PET-OMat-S (machine-learned potential) gives Mn2AlB2 MAB phase in Cmmm (+0.5% uniaxial strain along [100]) an energy relative to the unstrained cell of 0.258 meV/atom and a uniaxial stress, positive in tension of 1.812 GPa.